{"formula": "a-InGaZnO4 at a low density of 4.75 g/cm³", "case": "O atom (bonded to 1 Ga and 2 Zn; 3.71 Å from the defect) at an O vacancy (charge 0; the missing O was bonded to 1 In, 1 Ga and 1 Zn; nearest metals In at 1.5 Å, Zn at 1.7 Å, Ga at 2.7 Å, Zn at 2.9 Å and Zn at 3.5 Å)", "xc": "r²SCAN", "remark": "not checked against measurements; a learned potential made the glass; includes a lasting rearrangement of the glass; with the core hole its sign may differ", "initial-state O 1s core-level shift (CLS) from the mean O binding energy in the defect-free film [eV]": 0.08, "initial-state oxygen 1s core-electron binding energy minus that of the same atom without the defect [eV]": -0.05}